Calculated properties

At the r2SCAN+rVV10 level, CoSb2Se4 (C2/m) shows an intralayer electron effective mass of 13 m₀, a density of states effective mass for electrons of 6.9 m₀, an effective density of states in the conduction band at 300 K of 4.5e+20 per cm³, a separation between the lowest conduction band and the next one of the same spin of 0.13 eV, a mh* of 0.62 m₀ and a hole eff. mass (in-plane) of 0.44 m₀.
According to r2SCAN+rVV10, InIrH6 (C2) has an intralayer electron effective mass of 0.73 m₀, a density of states effective mass for electrons of 1.4 m₀, an effective density of states in the conduction band at 300 K of 4.4e+19 per cm³, an E_CB2 − E_CB1 of 0.86 eV, a mh* of 0.57 m₀ and a hole eff. mass (in-plane) of 0.43 m₀.
According to r2SCAN+rVV10, BaAsSe2F (P-1) has an intralayer electron effective mass of 0.59 m₀, a density of states effective mass for electrons of 2.3 m₀, an effective density of states in the conduction band at 300 K of 9e+19 per cm³, an E_CB2 − E_CB1 of 0.03 eV, a mh* of 3.5 m₀ and a hole eff. mass (in-plane) of 2.4 m₀.
At the r2SCAN+U+rVV10 level, FeVCl6 (C2/c) shows an intralayer electron effective mass of 4.6 m₀, a density of states effective mass for electrons of 5.8 m₀, an effective density of states in the conduction band at 300 K of 3.5e+20 per cm³, a separation between the lowest conduction band and the next one of the same spin of 0.25 eV, a mh* of 18 m₀ and a hole eff. mass (in-plane) of 13 m₀.
According to r2SCAN+rVV10, C9H10NO12Pr (P-1) has an intralayer electron effective mass of 4.7 m₀, a density of states effective mass for electrons of 6.2 m₀, an effective density of states in the conduction band at 300 K of 3.9e+20 per cm³, an E_CB2 − E_CB1 of 0.17 eV, a mh* of 12 m₀ and a hole eff. mass (in-plane) of 8.4 m₀.
At the r2SCAN+rVV10 level, Bi2MoO10Te2 (C2/c) shows an intralayer electron effective mass of 1.3 m₀, a density of states effective mass for electrons of 3.0 m₀, an effective density of states in the conduction band at 300 K of 1.3e+20 per cm³, an E_CB2 − E_CB1 of 0.15 eV, a mh* of 2.2 m₀ and a hole eff. mass (in-plane) of 2.5 m₀.
At the r2SCAN+rVV10 level, PbSr2I6 (C2/m) shows an intralayer electron effective mass of 0.52 m₀, a density of states effective mass for electrons of 1.8 m₀, an effective density of states in the conduction band at 300 K of 5.8e+19 per cm³, an E_CB2 − E_CB1 of 0.68 eV, a mh* of 1.6 m₀ and a hole eff. mass (in-plane) of 1.5 m₀.
According to r2SCAN+rVV10, KH3S (Pmc21) has an intralayer electron effective mass of 1.1 m₀, a density of states effective mass for electrons of 1.8 m₀, an effective density of states in the conduction band at 300 K of 5.8e+19 per cm³, an E_CB2 − E_CB1 of 1.37 eV, a mh* of 1.5 m₀ and a hole eff. mass (in-plane) of 1.0 m₀.
At the r2SCAN+rVV10 level, gallium sesquiselenide (Ga2Se3) (C2/m) shows an intralayer electron effective mass of 0.23 m₀, a density of states effective mass for electrons of 0.56 m₀, an effective density of states in the conduction band at 300 K of 1.1e+19 per cm³, an E_CB2 − E_CB1 of 0.02 eV, a mh* of 0.65 m₀ and a hole eff. mass (in-plane) of 0.44 m₀.
According to r2SCAN+rVV10, bismuth sesquioxide (Bi2O3) (Pbcn) has an intralayer electron effective mass of 0.72 m₀, a density of states effective mass for electrons of 2.5 m₀, an effective density of states in the conduction band at 300 K of 9.8e+19 per cm³, an E_CB2 − E_CB1 of 0.00 eV, a mh* of 2.0 m₀ and a hole eff. mass (in-plane) of 1.9 m₀.
At the r2SCAN+U+rVV10 level, VCeBr6 (C2/m) shows an intralayer electron effective mass of 9.3 m₀, a density of states effective mass for electrons of 11 m₀, an effective density of states in the conduction band at 300 K of 8.8e+20 per cm³, a separation between the lowest conduction band and the next one of the same spin of 0.01 eV, an energy of the opposite-spin conduction band minimum above the CBM of 0.39 eV and a mh* of 2.5 m₀.
At the r2SCAN+rVV10 level, iodosyl sulfate (SI2O6) (C2/c) shows an intralayer electron effective mass of 0.57 m₀, a density of states effective mass for electrons of 1.4 m₀, an effective density of states in the conduction band at 300 K of 4.2e+19 per cm³, an E_CB2 − E_CB1 of 0.00 eV, a mh* of 1.6 m₀ and a hole eff. mass (in-plane) of 1.7 m₀.
At the r2SCAN+U+rVV10 level, FeCl2 (C2/m) shows an intralayer electron effective mass of 1.5 m₀, a density of states effective mass for electrons of 3.8 m₀, an effective density of states in the conduction band at 300 K of 1.9e+20 per cm³, a separation between the lowest conduction band and the next one of the same spin of 0.93 eV, a mh* of 7.5 m₀ and a hole eff. mass (in-plane) of 5.0 m₀.
At the r2SCAN+U+rVV10 level, MnMgCl6 (C2) shows an intralayer electron effective mass of 3.9 m₀, a density of states effective mass for electrons of 2.1 m₀, an effective density of states in the conduction band at 300 K of 7.4e+19 per cm³, a separation between the lowest conduction band and the next one of the same spin of 0.15 eV, an energy of the opposite-spin conduction band minimum above the CBM of 1.79 eV and a mh* of 2.7 m₀.
At the r2SCAN+U+rVV10 level, In2MnCl2F2 (C2/m) shows an intralayer electron effective mass of 0.38 m₀, a density of states effective mass for electrons of 0.84 m₀, an effective density of states in the conduction band at 300 K of 1.9e+19 per cm³, a separation between the lowest conduction band and the next one of the same spin of 0.36 eV, a mh* of 1.2 m₀ and a hole eff. mass (in-plane) of 0.90 m₀.
According to r2SCAN+rVV10, VS2 (Fmm2) has an intralayer electron effective mass of 1.2 m₀, a density of states effective mass for electrons of 7.4 m₀, an effective density of states in the conduction band at 300 K of 5.1e+20 per cm³, a separation between the lowest conduction band and the next one of the same spin of 0.60 eV, a mh* of 1.2 m₀ and a hole eff. mass (in-plane) of 1.7 m₀.